Computed values

formula  symmetry  system  theory  IP [eV]
LaSnSbO₆  P312  (11-20) face, 10.7 Å film  HSE06 hybrid DFT  7.96
Rb₂LiIrH₆  P-3m1  (11-20) face, 11.8 Å film  r2SCAN meta-GGA  4.14
MnTiF₆  Fm-3m  (001) face, 4.0 Å film  HSE06 hybrid DFT  8.65
SrSeO₃  Pnma  (100) face, 6.2 Å film  TM  5.70
3R-ScAgO₂  -  (11-20) face, 9.6 Å film  DFT-LDA  5.30
BaV₂O₆  P2₁/c  (010) face, 10.6 Å film  optPBE-vdW  6.58
Cs₂PbCl₆  P-3m1  (10-10) face, 6.3 Å film  GGA-PBEsol  6.34
Mg2BN2Br  -  (010) film, about 10 Å thick, with P for the outermost B  HSE06 hybrid DFT  5.47
K2PtCl6-type K₂TiCl₆  -  (111) face, 5.6 Å film  HSE06 hybrid DFT  7.79
SrAg2Te2  P-3m1  (10-11) surface, 7.1 Å film  N12  4.20
AcTlSe₂  R-3m  (11-20) face, 13.5 Å film  GGA-PBEsol  4.12
Y2AuP2O  C2/m  (110) surface, 7.7 Å film  GGA-PBEsol  3.49
BaZrO₃  R-3c  (10-10) face, 5.1 Å film  r2SCAN meta-GGA  4.48
ordered Hf₀.₅Ti₀.₅Se₂  C2/m  2D slab, 2 layers  r²SCAN+rVV10  5.59
Cs₂NaScH₆  Fm-3m  (110) face, 6.3 Å film  LDA+SOC  4.72
Hf2SnSe6  -  V substituting for Sn in a sheet, 1 in 4  r²SCAN+rVV10  6.05
Ga₂BP₃  Cm  (010) face, 5.4 Å film  HISS  5.92
Ba₂AuSb  Fm-3m  (110) face, 5.7 Å film  GGA-PBEsol  2.87
Pb₂Sn₂SSe₃  P4mm  (110) face, 9.0 Å film  DFT-LDA  4.50
ordered Mg₀.₅Cd₀.₅I₂  P2/m  2D slab, 2 layers  PBEsol+D3(BJ)  6.34
Na₃BrI₂  I4/mmm  (110) face, 9.4 Å film  WC  6.12
CuCdAlS₃  Cm  (010) face, 3.8 Å film  vdW-DF2  5.46
Ga2Al2P3As  P3m1  (11-20) surface, 9.7 Å film  DFT-LDA  5.70
AuHS  Aem2  2D slab, 2 layers  r²SCAN+D3(BJ)  4.70